Calculations on perovskite MgGeO3 (space group Pnma) with SOGGA yield a direction-averaged optical dielectric constant of 4.000 and a long-wavelength refractive index n∞ averaged over polarisation directions of 2.000. Experiment gives MgGeO3 (phase not stated) a refractive index of 1.755 (at 589 nm, middle principal value).